First-principles data

H_i point defect near the interface of a-HfO2 on a-In3GaZn2O8, 5.6 Å past interface 2 into the amorphous HfO2, for q = +1 bound to 1 Hf + 1 O, for q = -1 bound to 2 Hf, E_F at the a-In3GaZn2O8 valence-band edge, reference H2 molecules; r²SCAN (remark: one site in one model; its depth differs with its charge; not checked against measurements); formation energy of the -1 charge state 3.00 eV
Hf(MeCp)2 adsorbed on Si-terminated HfSi(210) (axes b < c < a); RPBE//rev-vdW-DF2 (remark: the same calculation in rev-vdW-DF2 missed its lab check); formation energy relative to Hf(s), CH4(g) and H2(g) 13.55 eV
O_i point defect near the interface of a-Al2O3 on a-In3GaZn2O8, 2.4 Å into the amorphous In3GaZn2O8 from interface 1, bonded to 2 Ga + 1 O at charge +2, bonded to 2 Ga + 1 Zn at charge -2, Fermi level at the VBM of amorphous In3GaZn2O8, against O2 molecules; HISS (remark: one site in one model; its depth differs with its charge; not checked against measurements); formation energy of the -1 charge state 4.04 eV
Al(CH3)2 adsorbed on Al-terminated θ-CuAl2(001) precovered with 2.2 Me-amd per nm², 1.83 nm² cell, Me-amd: N,N'-dimethylacetamidinate; r2SCAN+rVV10//rev-vdW-DF2 (remark: the same calculation in rev-vdW-DF2 missed its lab check on clean surfaces; the layer has a lower arrangement that the search missed); formation energy relative to Al(s), CH4(g) and H2(g) 0.61 eV
CCHCH2CCCHCHC on the (211) surface of rhodium precovered with 5.6 oxygen atoms per nm², in-plane cell area 1.07 nm²; RPBE//rev-vdW-DF2 (remark: the same calculation in rev-vdW-DF2 missed its lab check on clean surfaces; the surface itself rearranges; the layer rearranges into a higher form than its reference, and a lower one may exist; the search may have missed a lower arrangement of the layer); formation energy referenced to gas-phase CH4 and H2 11.94 eV; ΔE_ads relative to the clean surface (positive = weaker adsorption) 1.52 eV
SiH3SiH2 on Si-terminated NbSi2(10-12) with 6.5 Br atoms per nm² preadsorbed, in-plane cell area 1.53 nm²; r2SCAN+rVV10//rev-vdW-DF2 (remark: the same calculation in rev-vdW-DF2 missed its lab check on clean surfaces; the surface itself rearranges; the layer rearranges into a higher form than its reference, and a lower one may exist; an adsorbed state may be short-lived); formation energy referenced to gas-phase SiH4 and H2 -0.40 eV
Ir(CO)3 on CH3C/Ir(111) at a precoverage of 6.2 CH3C/nm², in-plane cell area 1.61 nm²; rev-vdW-DF2 (remark: this method missed its lab check on clean surfaces); energy of formation from Ir(s), CH4(g), H2O(g) and H2(g) 4.47 eV
vacant Ge site near the interface between a SiO2 layer and the underlying Si0.5Ge0.5(001) held at the in-plane lattice constant of Si, 4.9 Å from interface 2 into the Si0.5Ge0.5, site bonded to 2 Ge plus 2 Si, E_F at Si0.5Ge0.5 valence-band top, chemical potential from Ge; HISS (remark: one site in one model; not converged with the cell's size; not checked against measurements); formation energy of the +1 charge state 3.90 eV; formation energy of the -1 charge state 4.28 eV
interstitial H near the interface of HfO2 on GaN(0001), 3.9 Å into the amorphous HfO2 from interface 1, the Ga face, (0001), of GaN against HfO2, bonded to 1 O at charge +1, bonded to 3 Hf at charge -1, Fermi level at the VBM of GaN, against H2 molecules; r²SCAN (remark: one site in one model; its depth differs with its charge; not checked against measurements); formation energy of the -1 charge state 2.50 eV
interstitial H near the interface of SiO2 on relaxed Si0.25Ge0.75(001), 0.4 Å into the Si0.25Ge0.75 from interface 1, bonded to 2 Si at charge +1, bonded to 1 Si at charge -1, Fermi level at the VBM of Si0.25Ge0.75, against H2 molecules; HSE06 (remark: one site in one model; not checked against measurements); formation energy of the +1 charge state 0.71 eV; formation energy of the 0 charge state 1.44 eV
interstitial carbon close to the interface of SiO2 with the (11-20) face of 4H-SiC, 0.7 Å into the 4H-SiC from interface 2, bonded to 1 C + 3 Si at charge +2, bonded to 1 C + 3 Si at charge -2, Fermi level at the VBM of 4H-SiC, against graphite; r²SCAN (remark: one site in one model; its depth differs with its charge; not checked against measurements); formation energy of the +1 charge state 0.58 eV
PFO/Co(0001); RPBE//rev-vdW-DF2 (remark: the same calculation in rev-vdW-DF2 missed its lab check); reaction energy of formation from gaseous H2O, PH3, HF and H2 -1.01 eV
H_i in a melt-quenched a-InGaZnO4 model, dT/dt = -270 K/ps during the quench, mean across sites, E_F at CBM, reservoir ½H2; HISS (remark: a learned potential made the glass; not checked against measurements); energy required to form the defect in charge state +1 -0.43 eV
O_i point defect near the interface of a-HfO2 on a-InGa3Zn2O8, 1.0 Å into the amorphous InGa3Zn2O8 from interface 2, bonded to 1 Hf + 1 In + 2 O at charge +2, bonded to 2 Hf + 1 In at charge -2, Fermi level at the VBM of amorphous InGa3Zn2O8, against O2 molecules; HISS (remark: one site in one model; the defect moves or rebonds away from this site; not checked against measurements); formation energy of the -1 charge state 3.87 eV
Al(N(CH3)2)2Cp adsorbed on Al/Cu-terminated η2-CuAl(001) (axes b < c < a); r2SCAN+rVV10//rev-vdW-DF2 (remark: the same calculation in rev-vdW-DF2 missed its lab check; an adsorbate's ring lies on the surface, and has nearly left its metal); formation energy relative to gas-phase Al(N(CH3)2)2Cp -3.35 eV; energy of formation from Al(s), CH4(g), NH3(g) and H2(g) 7.09 eV
Zr(C2H4)I3 adsorbed on Al-terminated D023-ZrAl3(110); optB88-vdW//rev-vdW-DF2 (remark: the same calculation in rev-vdW-DF2 missed its lab check); energy of formation from Zr(s), CH4(g), HI(g) and H2(g) -5.04 eV
H_i point defect near the interface of a-HfO2 on a-In2O3, 2.1 Å into a-HfO2 from interface 1, q = +1: 1 O neighbors, q = -1: 2 Hf + 1 In neighbors, E_F = E_VBM(a-In2O3), H2 molecule reference; HISS (remark: one site in one model; not checked against measurements); formation energy of the +1 charge state -4.09 eV
an O vacancy near the interface of amorphous Al2O3 on SnO(001), 2.8 Å into the SnO from interface 2, at a site bonded to 4 Sn, Fermi level at the VBM of SnO, against O2 molecules; r2SCAN+rVV10 (remark: one site in one model; not converged with the cell's size; not checked against measurements); formation energy of the +2 charge state 4.99 eV
C_i point defect near the interface of a-SiO2 on a-InGaZnO4, 1.4 Å into the amorphous InGaZnO4 from interface 2, bonded to 1 Ga + 2 O at charge +2, bonded to 2 O + 1 Zn at charge 0, Fermi level at the VBM of amorphous InGaZnO4, against graphite; HISS (remark: one site in one model; includes a wider rearrangement of the stack; the defect moves or rebonds away from this site; not converged with the cell's size; not checked against measurements); formation energy of the 0 charge state 2.09 eV
P vacancy near the interface of HfO2 on InP(001) with In surface termination, 2.0 Å into the InP from interface 2, the lower cation-terminated (001) face of InP against HfO2, at a site bonded to 4 In, Fermi level at the VBM of InP, against black P; r²SCAN (remark: one site in one model; not checked against measurements); formation energy of the +3 charge state 1.60 eV; formation energy of the +2 charge state 1.87 eV; formation energy of the +1 charge state 1.83 eV; formation energy of the -2 charge state 5.06 eV
hydrogen atom adsorbed on Al/Ni-terminated NiAl (110) at a CH3 precoverage of 7.5 per nm², in-plane cell area 0.94 nm²; r2SCAN+rVV10//rev-vdW-DF2 (remark: the same calculation in rev-vdW-DF2 missed its lab check on clean surfaces; the layer rearranges into a lower form than its reference); energy of formation from H2(g) -0.49 eV; ΔE_ads relative to the clean surface (positive = weaker adsorption) -0.04 eV
interstitial H near the interface of SiO2 on relaxed Si0.75Ge0.25(001), 5.8 Å into the amorphous SiO2 from interface 2, bonded to 1 O at charge +1, bonded to 1 Si at charge -1, Fermi level at the VBM of Si0.75Ge0.25, against H2 molecules; HISS (remark: one site in one model; its depth differs with its charge; not checked against measurements); formation energy of the +1 charge state 1.08 eV; formation energy of the -1 charge state 2.53 eV
vacant O site in amorphous In–Sn oxide (In:Sn = 5:1), average over 5 sites with 2 In + 1 Sn around the O site, E_F at the CBM, relative to ½O2; HSE06 (remark: a learned potential made the glass; not checked against measurements; some of its traps are shallow in r2SCAN, and may ionise in a larger cell; at some sites another trap is over 1 eV lower); energy required to form the defect in charge state 0 3.02 eV
Te on Si's site near the interface of pseudomorphic Si0.75Ge0.25 on Si(001), 2.1 Å into the Si0.75Ge0.25 from interface 1, at a site bonded to 4 Si, Fermi level at the VBM of Si0.75Ge0.25, against trigonal Te and Si; HISS (remark: one site in one model; includes a wider rearrangement of the stack; not checked against measurements); formation energy of the +2 charge state 0.72 eV; formation energy of the +1 charge state 1.48 eV; formation energy of the 0 charge state 2.48 eV
CH3C(CH2)NCHCH/NiSi(010) (Ni/Si-terminated, axis convention b < a < c); rev-vdW-DF2 (remark: this method missed its lab check); ΔE_f (vs. CH4(g), NH3(g), H2(g)) 3.79 eV
an O vacancy near the interface of HfO2 on Ge(001), 0.4 Å into the amorphous HfO2 from interface 1, the upper (001) face of Ge against HfO2, at a site bonded to 2 Ge + 1 Hf, Fermi level at the VBM of Ge, against O2 molecules; HSE06 (remark: one site in one model; includes a wider rearrangement of the stack; the carrier is trapped on other atoms nearby; not checked against measurements); formation energy of the +1 charge state 3.27 eV
near-interface C_Si defect in Al2O3/4H-SiC(0001), 0.6 Å into the 4H-SiC from interface 2, the C face, (000-1), of 4H-SiC against Al2O3, at a site bonded to 4 C, Fermi level at the VBM of 4H-SiC, against graphite and Si; HISS (remark: one site in one model; includes a wider rearrangement of the stack; not checked against measurements); formation energy of the +2 charge state 0.52 eV; formation energy of the +1 charge state 2.31 eV; formation energy of the 0 charge state 4.40 eV; formation energy of the -1 charge state 6.29 eV
SiHCl2 adsorbed on Si-terminated PtSi(011) (axes b < a < c) precovered with 6.3 Cl per nm², 1.58 nm² cell; r2SCAN+rVV10//rev-vdW-DF2 (remark: the same calculation in rev-vdW-DF2 missed its lab check on clean surfaces); ΔE_f (vs. HCl(g), SiH4(g), H2(g)) -1.86 eV; ΔE_ads relative to the clean surface (positive = weaker adsorption) 0.99 eV
AlH2(N(CH3)3) on the Al/Ru-terminated RuAl(110) surface; RPBE//rev-vdW-DF2 (remark: the same calculation in rev-vdW-DF2 missed its lab check); energy of formation from Al(s), CH4(g), NH3(g) and H2(g) 0.85 eV
cyclo[CH2CH2CH2CH2CH] adsorbed on Si/Ti-terminated C54-TiSi2(131) (axes a < b < c); r2SCAN+rVV10//rev-vdW-DF2 (remark: the same calculation in rev-vdW-DF2 missed its lab check); formation energy referenced to gas-phase CH4 and H2 3.47 eV
P substituting for In near the interface of Al2O3 with In-terminated InP(001), 8.6 Å into the InP from interface 2, the lower cation-terminated (001) face of InP against Al2O3, at a site bonded to 4 P, Fermi level at the VBM of InP, against black P and tetragonal In; r²SCAN (remark: one site in one model; not checked against measurements); formation energy of the +2 charge state 1.37 eV; formation energy of the +1 charge state 1.99 eV; formation energy of the 0 charge state 2.80 eV; formation energy of the -1 charge state 4.19 eV
adsorbed SiI2N(CH3)2 on Si/Ti-terminated Ti5Si3(0001); optB88-vdW//rev-vdW-DF2 (remark: the same calculation in rev-vdW-DF2 missed its lab check; the program warned about an electronic state; some starts fell apart, so it may be short-lived); E_form relative to CH4, NH3, SiH4, HI and H2 gases -3.64 eV